Simulation summary

| compound | space group | system | measured | method | remark | ionization potential [eV] |
|---|---|---|---|---|---|---|
| (010) ordered RbAuSe0.5Te0.5 surface | Amm2, #38 | film thickness 10.5 Å | - | DFT-PBEsol | doubtful: the cells may differ in a second way, such as a distortion that only some of them made, so their differences needn't come from the stated change | 4.28 |
| (110) ZrSnO4 surface | C2/c, #15 | film thickness 9.2 Å | - | DFT (LDA) | - | 6.45 |
| Ba2H3I | P-3m1 | (11-20) surface, 8.9 Å film | - | HLE16 | - | 4.87 |
| Sr2CoWO6 | I4/m | (100) surface, 8.3 Å film | - | HISS | not the ground state; doubtful: this k-mesh is coarse for a metal | 6.20 |
| (11-20) BaBePH surface | P3m1, #156 | film thickness 9.9 Å | - | DFT-HSE06 | - | 3.98 |
| (11-20) ScTlGeCl6 surface | P312, #149 | film thickness 10.0 Å | - | DFT (LDA) | - | 6.69 |
| (110) ordered pyrite sodium hyperoxide surface | - | film thickness 7.7 Å | - | DFT-PBEsol | - | 3.71 |
| (100) CsAgCl2 surface | P4/nmm, #129 | film thickness 7.4 Å | - | MGGAC | - | 5.61 |
| bismuth(III) telluride (Bi2Te3) | R3m, #160 | atomically thin sheet, 1-layer | Bi2Te3 (R-3m): ionisation energy = 5.3 eV (photoemission threshold) | DFT (LDA) | - | 5.48 |
| (100) RbCaSb surface | P4/nmm, #129 | film thickness 10.7 Å | - | DFT-r2SCAN | - | 3.36 |
| (100) Na2PdH4 surface | I4/mmm, #139 | film thickness 13.1 Å | - | LAK | - | 5.84 |
| (010) LuSeO3F surface | P21/m, #11 | film thickness 13.8 Å | - | DFT-HSE06 | - | 7.60 |